| Crystal | Space group | Functional | Atomic volume [A^3/atom] |
|---|---|---|---|
| rhombohedral AlB3C3 | R-3c | DFT-r2SCAN | 9 |
| orthorhombic Bi4KSb8Sn2Ti12 | Pmm2 | r2SCAN+rVV10 | 25 |
| Nd4SmTbTa2N8 | C2 | DFT-r2SCAN | 14 |
| monoclinic O21PbTa3Y8 | C2 | r2SCANh | 13 |